{"compound": "orthorhombic CsAuTe (cesium gold telluride)", "space_group": "No. 51", "method": "HSE03+SOC", "theoretical band gap [eV]": 1.60}
{"compound": "tetragonal Mg4ScSe5 (magnesium scandium selenide)", "space_group": "No. 139", "system": "(100) slab, 5.8 Å film", "method": "r²SCAN", "theoretical band gap [eV]": 0.00}